First-principles data

Within DFT (PBEsol), B7N4P3 [I-4m2] (at 4.5 GPa) is found to have a calculated smallest valence-to-conduction band gap at the same k-point of 0.441 eV.